| compound | system | method | remark | result |
|---|---|---|---|---|
| Ge-substituted anatase TiO2 (4 Ge on Ti sites per 8 formula units) | SG P2221, 1 SQS cell, unstressed | r2SCAN+rVV10 | not checked against measurements | VBM O fraction 0.98; Ti-projected weight of the conduction band edge 0.98 |
| rutile-structured TiO2 with 1 gadolinium substituted for titanium and 1 interstitially incorporated hydrogen per 8 formula units | lowest-energy configuration found, zero stress, space group P1 | r2SCAN+rVV10 | not checked against measurements; 4f levels left out | VBM O fraction 0.98; Ti-projected weight of the conduction band edge 0.95; O-projected weight of the conduction band edge 0.05 |
| Ruddlesden-Popper phase Sr2ZrO4 | (001) epilayer with +2% biaxial strain, sp. gr. P42/ncm | r2SCAN+rVV10 | not checked against measurements | VBM O fraction 0.94; VBM Sr fraction 0.05; Zr-projected weight of the conduction band edge 0.82; Sr-projected weight of the conduction band edge 0.15 |
| perovskite-structured LaAlO3 | (110)-oriented film under -2% biaxial strain, space group Imma | r2SCAN+rVV10 | not checked against measurements | VBM O fraction 0.95; La-projected weight of the conduction band edge 0.87; O-projected weight of the conduction band edge 0.13 |
| perovskite-structured BaSnO3 | (001) epilayer with -1% biaxial strain, sp. gr. P4/mmm | r2SCAN+rVV10 | not checked against measurements; functionals give different space groups | VBM O fraction 0.99; Sn-projected weight of the conduction band edge 0.70; O-projected weight of the conduction band edge 0.29 |
| perovskite-structured SrZrO3 | (111) epilayer with +2% biaxial strain, sp. gr. P21/c | r2SCAN+rVV10 | not checked against measurements | VBM O fraction 0.95; Zr-projected weight of the conduction band edge 0.85; Sr-projected weight of the conduction band edge 0.11 |
| Ruddlesden-Popper phase Sr4Hf3O10 | fully optimized at 0 GPa, P21/c space group | r2SCAN+rVV10 | not checked against measurements; the Ruddlesden-Popper cell can't hold tilts that may lower it | VBM O fraction 0.95; Hf-projected weight of the conduction band edge 0.80; Sr-projected weight of the conduction band edge 0.14; O-projected weight of the conduction band edge 0.06 |
| perovskite-structured SrTiO3 | (110)-oriented film under +0.5% biaxial strain, space group P1 | r2SCAN+rVV10 | not checked against measurements; its symmetry isn't settled | VBM O fraction 0.98; Ti-projected weight of the conduction band edge 0.94 |
| 16-formula-unit anatase TiO2 cell containing 1 Ba_Ti and 2 F_O | most stable of the configurations tested, unstressed P-4m2 structure | r2SCAN+rVV10 | not checked against measurements | VBM O fraction 0.92; Ti-projected weight of the conduction band edge 0.98 |
| TiO2/ZrO2 superlattice (rutile phase, (110) stacking) | period: 2 + 2 cation planes, stress: zero, space group: P-1 | r2SCAN+rVV10 | not checked against measurements | VBM O fraction 1; Ti-projected weight of the conduction band edge 0.91; O-projected weight of the conduction band edge 0.07 |
| Hf-doped rutile TiO2 (1 Hf replacing Ti in 8 formula units) | (001) epilayer with 0% biaxial strain, sp. gr. C2/m | r2SCAN+rVV10 | not checked against measurements | VBM O fraction 0.98; Ti-projected weight of the conduction band edge 0.95 |
| perovskite-type CaTiO3 in which zirconium replaces 5 of the titanium atoms in 8 formula units | SG P1, 1 SQS cell, unstressed | r2SCAN+rVV10 | not checked against measurements | VBM O fraction 0.96; Ti-projected weight of the conduction band edge 0.83; O-projected weight of the conduction band edge 0.08; Zr-projected weight of the conduction band edge 0.07 |
| Zr-doped rutile TiO2 (1 Zr replacing Ti in 8 formula units) | P1 film, (110) orientation, epitaxially clamped to RuO2 | r2SCAN+rVV10 | not checked against measurements; functionals give different space groups; for one orientation of the dopants | VBM O fraction 1; Ti-projected weight of the conduction band edge 0.94; O-projected weight of the conduction band edge 0.05 |
| Mg-doped rutile TiO2 with 1 Mg replacing Ti and 1 O vacancy per 8 formula units | lowest-energy configuration found, (110) film under -2% biaxial strain, space group Cm | r2SCAN+rVV10 | not checked against measurements; for one orientation of the dopants | VBM O fraction 0.97; Ti-projected weight of the conduction band edge 0.92; O-projected weight of the conduction band edge 0.08 |
| perovskite-structured NdScO3 | Pnma, fully optimized at zero pressure | r2SCAN+rVV10 | not checked against measurements; 4f levels left out | VBM O fraction 0.96; Sc-projected weight of the conduction band edge 0.78; Nd-projected weight of the conduction band edge 0.12; O-projected weight of the conduction band edge 0.10 |
| perovskite-structured PrAlO3 | fully optimized at 0 GPa, R-3c space group | r2SCAN+rVV10 | not checked against measurements; 4f levels left out | VBM O fraction 0.94; VBM Pr fraction 0.06; Pr-projected weight of the conduction band edge 0.81; O-projected weight of the conduction band edge 0.19 |
| NaCl-type MgO with 4 Be substituted for Mg per 16 formula units | pseudomorphic (001) film on VN, one SQS supercell, P1 symmetry | r2SCAN+rVV10 | not checked against measurements | VBM O fraction 0.97; O-projected weight of the conduction band edge 0.50; Mg-projected weight of the conduction band edge 0.32; Be-projected weight of the conduction band edge 0.17 |
| perovskite-type SrTiO3 with 1 Ti and 1 vacancy, both on the Sr sublattice, per 8 formula units | lowest-energy configuration found, zero stress, space group P1 | r2SCAN+rVV10 | not checked against measurements; functionals give different space groups | VBM O fraction 0.97; Ti-projected weight of the conduction band edge 0.88; O-projected weight of the conduction band edge 0.11 |
| perovskite-structured SrTiO3 | P1 film, (110) orientation, epitaxially clamped to SrMoO3 | r2SCAN+rVV10 | not checked against measurements; its symmetry isn't settled | VBM O fraction 0.98; Ti-projected weight of the conduction band edge 0.92; O-projected weight of the conduction band edge 0.05 |
| Ruddlesden-Popper phase Ba3Ti2O7 | (001) film at 0% biaxial strain, space group Fmm2 | r2SCAN+rVV10 | not checked against measurements | VBM O fraction 0.98; Ti-projected weight of the conduction band edge 0.90; O-projected weight of the conduction band edge 0.08 |
| perovskite-structured CaZrO3 | (001) epilayer with -3% biaxial strain, sp. gr. P21/m | r2SCAN+rVV10 | not checked against measurements | VBM O fraction 0.96; Zr-projected weight of the conduction band edge 0.85; O-projected weight of the conduction band edge 0.08; Ca-projected weight of the conduction band edge 0.07 |
| anatase TiO2 with 1 Y for Ti and 1 interstitial H in 8 formula units | lowest arrangement found, stress-free, space group P1 | r2SCAN+rVV10 | not checked against measurements | VBM O fraction 0.96; Ti-projected weight of the conduction band edge 0.97 |
| Al-doped rutile TiO2 with 2 Al replacing Ti and 1 O vacancy per 16 formula units | (100) film strained to lattice-match RuO2, minimum-energy configuration among those sampled, P1 space group | r2SCAN+rVV10 | not checked against measurements; the rutile cell can't hold a distortion that may lower it | VBM O fraction 0.99; Ti-projected weight of the conduction band edge 0.93; O-projected weight of the conduction band edge 0.06 |
| anatase TiO2 with 2 La for Ti and 1 O vacancy in 16 formula units | lowest arrangement found, stress-free, space group P1 | r2SCAN+rVV10 | not checked against measurements; the anatase cell is partly reconstructed; functionals give different space groups | VBM O fraction 0.96; Ti-projected weight of the conduction band edge 0.94; O-projected weight of the conduction band edge 0.05 |